First-principles data

* CoSr₄N₃ (I4/mmm): DFT-r2SCAN mean atomic volume 23.6 Å^3/atom
* RuNF₂ (C2/c): r2SCAN+rVV10 mean atomic volume 12.0 Å^3/atom
* MgTaO (P21/m): DFT-r2SCAN mean atomic volume 12.4 Å^3/atom
* Co2NbMoS6 (P3m1): r2SCAN+rVV10 mean atomic volume 17.1 Å^3/atom
* Na4Cd2SnSiS8 (P1): r2SCAN+rVV10 mean atomic volume 25.2 Å^3/atom
* MoHf₃Mg (P3): DFT-r2SCAN mean atomic volume 20.9 Å^3/atom
* Ag₂W₅Mg₃ (Imma): DFT-r2SCAN mean atomic volume 16.9 Å^3/atom
* MgTi3O4 (Cm): r2SCAN+U mean atomic volume 10.7 Å^3/atom
* Zn₂Gd₂O₅ (Pm): DFT-r2SCAN mean atomic volume 13.4 Å^3/atom
* Mg₃YN₃ (R3̄m): DFT-r2SCAN mean atomic volume 13.2 Å^3/atom
* HgCuPCl (I4₁/amd): r2SCAN+rVV10 mean atomic volume 26.8 Å^3/atom
* BeZnTe₂ (P4̄m2): r2SCAN+rVV10 mean atomic volume 25.2 Å^3/atom
* CuTl₂NaSiTe₄ (Ima2): r2SCAN+rVV10 mean atomic volume 31.1 Å^3/atom
* Mn₂Zn₄Sr₂As₂Te₅ (I4̄m2): r2SCAN+rVV10 mean atomic volume 26.6 Å^3/atom
* Al₃Mn₄Mo₂Ti₃C₆ (Cmcm): DFT-PBEsol mean atomic volume 10.7 Å^3/atom
* V₉Ti₃MgO₁₆ (R3̄m): r2SCAN+U mean atomic volume 10.7 Å^3/atom
* Cu₂PtTi (Cm): DFT-r2SCAN mean atomic volume 13.7 Å^3/atom
* Ni₃MnY₂ (P3̄m1): DFT-r2SCAN mean atomic volume 16.1 Å^3/atom
* HfNb3Mn4Ge4 (P-62m): DFT (LDA) mean atomic volume 14.0 Å^3/atom
* Y₂C₃Sb (P1), non-spin-polarized: r2SCAN+rVV10 mean atomic volume 18.3 Å^3/atom
* Cu2Ge2Te3 (P63/mmc): r2SCAN+rVV10 mean atomic volume 26.7 Å^3/atom
* TaZnN₂ (R3̄m): DFT-r2SCAN mean atomic volume 12.6 Å^3/atom
* CdMn2WO6 (R3): r2SCAN+U+rVV10 mean atomic volume 11.8 Å^3/atom
* CdCuO₂ (C2/m): r2SCAN+U mean atomic volume 11.9 Å^3/atom
* MoLa₂CaO₆ (P2₁/c): DFT-r2SCAN mean atomic volume 14.0 Å^3/atom
* Zr₂AlSe₆ (P1): r2SCAN+rVV10 mean atomic volume 26.2 Å^3/atom
* BiSr₃O₅ (P1): DFT-r2SCAN mean atomic volume 17.2 Å^3/atom
* Pd₃CoMoP₅ (P2): r2SCAN+rVV10 mean atomic volume 14.9 Å^3/atom
* ZnSb₂ (P3̄m1): r2SCAN+D4 mean atomic volume 30.1 Å^3/atom
* Al₃MgGeN₅ (P2₁): DFT-r2SCAN mean atomic volume 10.9 Å^3/atom
* Mg₃La₂N₄ (P3m1): DFT-r2SCAN mean atomic volume 15.3 Å^3/atom
* Ba2SrGe2 (Pm), no spin: DFT-r2SCAN mean atomic volume 35.2 Å^3/atom